Within r²SCAN with the gap of HSE06, with independent particles, AgBaFTe (P4/nmm, No. 129) is found to have a n_max at 633 nm of 2.64. Within r²SCAN with the gap of HSE06, with independent particles, BaLaN3Nb2O3 (Pmc2_1, No. 26) is found to have a n_max at 633 nm of 2.80. Within r²SCAN with the gap of HSE06, with independent particles, La2TiNbO3N3 (Pm) (gap: HSE06, wavelength: 633, height: 127) is found to have a n_max at 633 nm of 3.04. Within r²SCAN with the gap of HSE06, with independent particles, AgBiO2 (P2_1/m, No. 11) is found to have a n_max at 633 nm of 2.57. O3SnTi (I4, No. 79) was studied in r²SCAN with the gap of HSE06, with independent particles, where its n_max at 633 nm equals 2.42. rhombohedral perovskite HgO3Ti (R3c, No. 161) was studied in r²SCAN with the gap of HSE06, with independent particles, where its n_max at 633 nm equals 2.67. Within r²SCAN with the gap of HSE06, with independent particles, Au2O4Zn (I4_1/amd, No. 141) is found to have a n_max at 633 nm of 2.53.